Crystal; System; Theory; Remark; Result
(101) face of α-cristobalite (SiO2) bearing 4.9 single silanols (≡Si–OH) per square nanometre; "reaction O-SiF3* + H2O → O-SiF2(OH)* + HF (co-reactant's ligand exchange; following O-H* + SiF4 → O-SiF3* + HF; the grafted Si is bonded to one O of the surface), 1.63 nm² cell"; r²SCAN+rVV10; -; "calculated thin-slab Eg including surface states prior to reaction 6.67 eV; calculated electronic gap of the thin slab model with its surface states in the TS structure 6.70 eV; calculated energy gap of the reacted thin slab including surface states once any gaseous product has left 6.54 eV"
slab of Si(110) whose top-layer atoms are each capped with one F; "etch step (*Si)SiF3 + F2(g) → *SiF + SiF4(g) (F2 breaking the last Si-Si back bond; once the site has reacted with 2 F2), 1.25 nm² cell"; HSE06-D3(BJ)//r²SCAN+rVV10; its k-points omit Γ, so the gap may be too wide; "calculated Eg of the thin slab before reaction, surface states included 2.46 eV; pre-reaction highest occupied energy level of the slab with respect to vacuum -7.42 eV; lowest unoccupied level of the slab relative to the vacuum level before reaction -4.96 eV"